{"formula": "MnHfO4", "sg": "P2/c", "xc": "DFT (r2SCAN)", "remark": "not the ground state", "cell volume per atom [Å³ per atom]": 10}
{"formula": "Cu8Au2Ge", "case": "(100)-oriented film, thickness ≈ 13 Å, indices referred to the ordered cell, Hg substituted for the outermost Au", "xc": "DFT (LDA)", "mean density of states in a window of roughly ±0.2 eV centred on EF [states/eV per atom]": 0.365}
{"formula": "(100) Ga3Co surface", "sg": "P4_2/mnm", "case": "12.4 Å slab", "xc": "MS2", "mean density of states in a window of roughly ±0.2 eV centred on EF [states/eV per atom]": 0.509}
{"formula": "ZnIrCrTi", "sg": "F-43m", "xc": "TM", "magnetic moment per atom [Bohr magnetons per atom]": 0.7}
{"formula": "(101) Ta4HfSi3 surface", "sg": "I4/mcm", "case": "11.3 Å slab", "xc": "WC", "remark": "doubtful: it includes the strain energy of another functional's geometry", "surface energy [J/m^2]": 2.3}
{"formula": "(110) AlCuAuMn surface", "sg": "F-43m", "case": "8.6 Å slab", "xc": "DFT-PBEsol", "magnetic moment per atom [Bohr magnetons per atom]": 1.0}
{"formula": "InTi3", "sg": "Pm-3n", "case": "neutral Ti-site vacancy, supercell size: 32 atoms, chemical potential limit: In-rich", "xc": "DFT-PBEsol", "defect formation enthalpy ΔHf [eV]": 1.9}
{"formula": "(100) gadolinium(III) telluride surface", "sg": "Pnma", "case": "17.9 Å slab", "xc": "HISS", "remark": "doubtful: it includes the strain energy of another functional's geometry", "surface energy [J/m^2]": 0.5}
{"formula": "AgPd3", "sg": "P6_3/mmc", "xc": "hybrid DFT (HSE06)", "remark": "doubtful: it includes the strain energy of another functional's geometry", "enthalpy of formation [eV per atom]": -0.1}
{"formula": "Ga3In5NAs7", "sg": "R3", "xc": "hybrid DFT (HSE06)", "calculated bandgap energy [eV]": 0.0}
{"formula": "Hf2Ge", "sg": "P-62m", "case": "Ti-for-Hf substitution (11-fold site), on 1 of 18 sublattice sites", "xc": "DFT (r2SCAN)", "mean density of states in a window of roughly ±0.4 eV centred on EF [states/eV per atom]": 0.470}
{"formula": "(010) Mg2B surface", "sg": "C2/m", "case": "9.4 Å slab", "xc": "optB86b-vdW", "work function [eV]": 3.9}